r2SCAN gives the Pd(In) defect in zincblende InP (lowest formation energy configuration for each q) (remark: the spin is unsure) an isotropic elastic dipole in charge state 0 (positive for lattice expansion) of -5.3 eV.
r2SCAN gives vanadium substituting for Si in 3C-SiC (lowest formation energy configuration for each q) (remark: not checked against measurements) an elastic dipole P at charge -1, Fermi level at the valence band maximum, with Pij = P δij (positive for expansion of the host) of 8.4 eV.
DD-r²SCAN gives the Zn(Cd) defect in sphalerite-type CdTe (lowest formation energy configuration for each q) (remark: not checked against measurements) an isotropic elastic dipole in charge state 0 (positive for lattice expansion) of -3.7 eV.
HSE06 predicts that the Clᵢ defect in zincblende GaAs [F4̄3m, cubic] (in the lowest-lying minimum on its diffusion path) (remark: the same calculation in r2SCAN missed its lab check) has an elastic dipole P at charge -1, Fermi level at the valence band maximum, with Pij = P δij (positive for expansion of the host) of 11.5 eV.